Calculated properties

| formula | symmetry | functional | electronic density of states at the Fermi level N(EF) [per eV per atom] |
|---|---|---|---|
| Al2SnAs2 | Amm2 | r2SCAN+rVV10 | 0.11 |
| Ta2Mo2C3 | R-3m | r²SCAN | 0.30 |
| Fe4Ni2Pt | P4/mmm, tetragonal | r²SCAN | 0.61 |
| CaVC | P1 | r²SCAN | 0.51 |